{"formula": "Ca₄MgIn₅", "sg": "P4/mmm", "xc": "r2SCAN", "mean Bader charge on calcium atoms [e]": 1.30, "mean Bader charge on magnesium atoms [e]": 1.45, "mean Bader charge on indium atoms [e]": -1.33}
{"formula": "YCu₂Zn₃", "sg": "P6/mmm", "xc": "r2SCAN", "mean Bader charge on yttrium atoms [e]": 1.68, "mean Bader charge on copper atoms [e]": -0.49, "mean Bader charge on zinc atoms [e]": -0.23}
{"formula": "CsGdMnTe₃", "sg": "Cmcm", "xc": "r2SCAN+rVV10", "mean Bader charge on cesium atoms [e]": 0.79, "mean Bader charge on gadolinium atoms [e]": 1.75, "mean Bader charge on manganese atoms [e]": 0.89, "mean Bader charge on tellurium atoms [e]": -1.14}
{"formula": "Li₂PtH₄", "sg": "I4/mmm", "xc": "r2SCAN", "mean Bader charge on lithium atoms [e]": 0.90, "mean Bader charge on platinum atoms [e]": -0.40, "mean Bader charge on hydrogen atoms [e]": -0.35}
{"formula": "CaPt2GaSn", "sg": "P4/nmm", "xc": "r2SCAN", "mean Bader charge on calcium atoms [e]": 1.46, "mean Bader charge on platinum atoms [e]": -1.23, "mean Bader charge on gallium atoms [e]": 0.50, "mean Bader charge on tin atoms [e]": 0.51}
{"formula": "Hf2Mn12P7", "sg": "P-6", "xc": "r2SCAN", "mean Bader charge on hafnium atoms [e]": 1.72, "mean Bader charge on manganese atoms [e]": 0.52, "mean Bader charge on phosphorus atoms [e]": -1.39}
{"formula": "Y₂Co₃Al₉", "sg": "C2/c", "xc": "r2SCAN", "mean Bader charge on yttrium atoms [e]": 1.47, "mean Bader charge on cobalt atoms [e]": -3.49, "mean Bader charge on aluminum atoms [e]": 0.84}
{"formula": "Y₅Ge₂Bi", "sg": "I4/mcm", "xc": "r2SCAN", "mean Bader charge on yttrium atoms [e]": 1.37, "mean Bader charge on germanium atoms [e]": -2.21, "mean Bader charge on bismuth atoms [e]": -2.11}
{"formula": "YAuTe₂", "sg": "Cm", "xc": "r2SCAN+rVV10", "mean Bader charge on yttrium atoms [e]": 1.83, "mean Bader charge on gold atoms [e]": -0.58, "mean Bader charge on tellurium atoms [e]": -0.62}
{"formula": "Ba₂PdAuP₂", "sg": "P6̄m2", "xc": "r2SCAN+rVV10", "mean Bader charge on barium atoms [e]": 1.33, "mean Bader charge on palladium atoms [e]": -0.46, "mean Bader charge on gold atoms [e]": -0.53, "mean Bader charge on phosphorus atoms [e]": -0.83}
{"formula": "alpha-Zr₂N₂S", "xc": "r2SCAN", "mean Bader charge on zirconium atoms [e]": 2.34, "mean Bader charge on nitrogen atoms [e]": -1.68, "mean Bader charge on sulfur atoms [e]": -1.31}
{"formula": "ordered K₀.₅Na₀.₅CaBi", "sg": "P4mm", "xc": "r2SCAN+rVV10", "mean Bader charge on potassium atoms [e]": 0.75, "mean Bader charge on sodium atoms [e]": 0.83, "mean Bader charge on calcium atoms [e]": 1.34, "mean Bader charge on bismuth atoms [e]": -2.13}
{"formula": "BaBiIO₆", "sg": "P312", "xc": "r2SCAN", "mean Bader charge on barium atoms [e]": 1.71, "mean Bader charge on bismuth atoms [e]": 1.98, "mean Bader charge on iodine atoms [e]": 3.61, "mean Bader charge on oxygen atoms [e]": -1.22}
{"formula": "Hf₆ZnBi₂", "sg": "P6̄2m", "xc": "r2SCAN", "mean Bader charge on hafnium atoms [e]": 0.85, "mean Bader charge on zinc atoms [e]": -1.74, "mean Bader charge on bismuth atoms [e]": -1.69}
{"formula": "ordered Mg₀.₅Cd₀.₅Te", "sg": "Pm", "xc": "r2SCAN+rVV10", "mean Bader charge on magnesium atoms [e]": 1.61, "mean Bader charge on cadmium atoms [e]": 0.56, "mean Bader charge on tellurium atoms [e]": -1.08}
{"formula": "hexagonal barium bromide", "xc": "r2SCAN+rVV10", "mean Bader charge on barium atoms [e]": 1.57, "mean Bader charge on bromine atoms [e]": -0.79}
{"formula": "TaNbWRu", "sg": "F4̄3m", "xc": "r2SCAN", "mean Bader charge on tantalum atoms [e]": 0.96, "mean Bader charge on niobium atoms [e]": 1.04, "mean Bader charge on tungsten atoms [e]": -0.80, "mean Bader charge on ruthenium atoms [e]": -1.21}
{"formula": "V₂Fe₃Al", "sg": "Cmmm", "xc": "r2SCAN", "mean Bader charge on vanadium atoms [e]": 0.87, "mean Bader charge on iron atoms [e]": -1.10, "mean Bader charge on aluminum atoms [e]": 1.56}
{"formula": "La3Ni6P5", "sg": "Pmmn", "xc": "r2SCAN", "mean Bader charge on lanthanum atoms [e]": 1.53, "mean Bader charge on nickel atoms [e]": -0.03, "mean Bader charge on phosphorus atoms [e]": -0.89}
{"formula": "La₈MgAg₂", "sg": "C2/m", "xc": "r2SCAN", "mean Bader charge on lanthanum atoms [e]": 0.47, "mean Bader charge on magnesium atoms [e]": -0.73, "mean Bader charge on silver atoms [e]": -1.52}
{"formula": "Nb₂V₃P₂", "sg": "C2/m", "xc": "r2SCAN", "mean Bader charge on niobium atoms [e]": 0.77, "mean Bader charge on vanadium atoms [e]": 0.64, "mean Bader charge on phosphorus atoms [e]": -1.74}
{"formula": "Hf₃Co₂Ga₄", "sg": "P6̄", "xc": "r2SCAN", "mean Bader charge on hafnium atoms [e]": 1.51, "mean Bader charge on cobalt atoms [e]": -1.21, "mean Bader charge on gallium atoms [e]": -0.53}
{"formula": "Y₂(CN₂)NCl", "sg": "Cmmm", "xc": "r2SCAN", "mean Bader charge on yttrium atoms [e]": 2.09, "mean Bader charge on carbon atoms [e]": 1.80, "mean Bader charge on nitrogen atoms [e]": -1.72, "mean Bader charge on chlorine atoms [e]": -0.82}
{"formula": "Ti5NbRu4", "sg": "P4/mmm", "xc": "r2SCAN", "mean Bader charge on titanium atoms [e]": 1.33, "mean Bader charge on niobium atoms [e]": -0.60, "mean Bader charge on ruthenium atoms [e]": -1.51}